GaGeKS<sub>4</sub> (I-4, No. 82) / HSE06 / calculated band gap 3.97 eV
PbSe<sub>2</sub>Te<sub>3</sub>Zn<sub>4</sub> (R3m, No. 160), on the lattice of CdZn4Se2Te3 / rev-vdW-DF2 / calculated band gap 0.79 eV